{"compound": "carbon", "space_group": "#227", "system": "Mg–Ge complex (Mg_C–Ge_C), charge +1, spin 1/2, about Cs symmetry, nucleus: C with 4 C at 1.48 to 1.57 Å, 1.48 Å from the atom with the most spin, mean of 2 alike", "method": "HSE06 hybrid DFT", "carbon-13 contact hyperfine coupling [MHz]": -13.1, "¹³C anisotropic hyperfine parameter b (A∥ = a + 2b) [MHz]": 2.73, "spin-up minus spin-down electron count in the atom's Voronoi cell [electrons]": 0.009, "atomic s spin population ρs (PAW sphere) [electrons]": -0.002, "l = 1 component of the spin population in the atom's PAW sphere [electrons]": 0.003}
{"compound": "polar orthorhombic (Pca21) HfO2 with Ca on 6.25% of the cation sites and W on 6.25% of the cation sites", "system": "stress-free, one quasi-random Hf28Ca2W2O64 cell, single domain, axis 1 the long one and 3 along the polarization as counted from fluorite", "method": "DFT-LDA", "remark": "not checked against measurements", "C44 [GPa]": 90, "C55 [GPa]": 93, "C66 [GPa]": 132}
{"compound": "H-doped W(100) (one substitutional dopant, site 3.1 Å below the surface)", "system": "H sits at the side of the vacancy, whose formation is included", "method": "rev-vdW-DF2", "H height above the topmost atoms of the clean surface [Å]": -4.34, "off-site displacement of H [Å]": 1.27, "shortest d(H–W) [Å]": 1.88, "H Bader charge [e]": -0.35, "maximal displacement magnitude among host atoms [Å]": 0.11}
{"compound": "Ir(111), with a quarter layer of O in fcc hollows (2×2)", "system": "Cl atom (in C2H6ClSi; bonded to Si, and to Ir of the surface) of reacted SiMe2Cl2 (split into C2H6ClSi (on Ir and O) and Cl (on Ir)), coverage 0.98 per nm²", "method": "r²SCAN+rVV10", "remark": "other products may be lower", "Cl–Si bond length [Å]": 2.19, "chlorine–iridium bond distance to the surface [Å]": 2.48, "Δz above the uppermost heavy atom of the adsorbate-free surface [Å]": 1.3}
{"compound": "bixbyite-phase In₂O₃(111) after hydroxylation, with 3.4 OH/nm² in bridging positions", "system": "surface In atom (bonded to 5 O, and to O of the adsorbate; 1.2 Å below the adsorbate-free surface's top heavy atom; In-O 2.09 to 2.48 Å, In-adsorbate O 2.12 Å) beside intact adsorbed HCOOH, coverage 0.56 per nm²", "method": "HSE06 ΔSCF on r²SCAN+rVV10 geometries", "remark": "its calibration, in a metal, may not carry over; at best metastable, as a reacted form is lower", "binding energy Eb of the indium 3d5/2 level with respect to the vacuum level of the surface without adsorbates (calibrated to one measured line) [eV]": 448.79}
{"compound": "an O vacancy near the interface of amorphous Al2O3 on β-Ga2O3(-201)", "system": "0.7 Å into the amorphous Al2O3 from interface 2", "method": "HSE06 hybrid DFT", "remark": "one site in one model; a metastable level; a lower structure may be missing; this method missed its lab check", "charge transition level (CTL) +2/+1 with the β-Ga₂O₃ VBM set to zero [eV]": 3.85}
{"compound": "reaction Ni(CO)4* → Ni(CO)3* + CO* on Ni-terminated δ-Ni2Si(100) (axes b < a < c) precovered with 13.4 Si per nm²", "system": "1.05 nm² cell", "method": "r²SCAN+rVV10//rev-vdW-DF2", "remark": "the same calculation in rev-vdW-DF2 missed its lab check on clean surfaces' barriers", "transition-state level on the energy profile, with the gas-phase reactant as zero [eV]": -0.85}
{"compound": "surface reaction HCHO* → CH₂* + O* on the (110) face of molybdenum with 1.1 preadsorbed C6H5CH3 per nm²", "system": "1.75 nm² cell", "method": "harmonic transition-state theory on r²SCAN+rVV10//rev-vdW-DF2", "remark": "the same calculation in rev-vdW-DF2 missed its lab check on clean surfaces' barriers; any barrier to entering the layer is left out", "decadic logarithm of the reactive sticking coefficient at 300 °C in the absence of blocking by the layer": 0.0}
{"compound": "AlMo₃", "space_group": "#223", "system": "Os-for-Al substitution (Os_Al)", "method": "r2SCAN meta-GGA", "remark": "not checked against measurements", "defect formation energy of dissolved Os, chemical potentials fixed by bulk Os and bulk Al [eV]": 1.65}
{"compound": "4H-silicon carbide", "system": "C–P complex (Cᵢ–P_C), on the quasi-cubic site of C, net spin 0 μB at charge +3 and 1 μB at charge +2, in a metastable form at charge +3", "method": "HISS", "remark": "it has rearranged away from the named sites; the pair isn't bound at some charges; such values missed their lab check", "vertical transition energy for radiative electron capture, initial charge state +3 [eV]": 2.21, "vertical optical ionization energy, hole to the valence band, initial charge state +3 [eV]": 1.47}
{"compound": "solid C6H12BNO3 (SMILES C1C[N+]23CCO[B-]2(O1)OCC3)", "system": "molecular crystal, space group Pca21, 4 formula units per primitive cell", "method": "PBE0-D4//rev-vdW-DF2", "remark": "the same calculation in rev-vdW-DF2 missed its lab check on differences between like compounds; the molecule's bonding changes as it leaves the crystal", "E_sub (no ZPE or thermal corrections) [kJ/mol]": 112.3, "heat of sublimation at 298 K [kJ/mol]": 105.4, "D4 term of the sublimation energy excluding zero-point and thermal effects [kJ/mol]": 75.7}
{"compound": "polar orthorhombic (Pca21) ZrO2 with N on 3.12% of the anion sites and compensating vacancies on 1.56% of the O sites", "system": "(111) film at -2% biaxial strain, Zr32O61N2 cell, lowest unconstrained path found for polarization reversal in 32 formula units", "method": "DFT-LDA", "remark": "not checked against measurements", "ΔEsw (switching barrier) [meV per formula unit]": 20.3}